As1 Rh1 Zr2 (space group No. 11); DFT-r2SCAN; mean interband ε2 from 800 to 2500 nm: 31
AgCuCdGeSe4 (space group I-4); r2SCAN+rVV10; electron mass (in the ab plane): 0.048 m_e; electron mass (along c): 0.057 m_e
Mo2Ru5SiB2 (space group P4/mbm); DFT-r2SCAN; colour CIELAB (L*): 79; colour CIELAB (a*): 1; colour CIELAB (b*): 2; colour CIELAB (C*): 2
Ga1 La2 Ni2 (space group No. 127); DFT-r2SCAN; colour CIELAB (L*): 80; colour CIELAB (a*): -1; colour CIELAB (b*): 1; colour CIELAB (C*): 1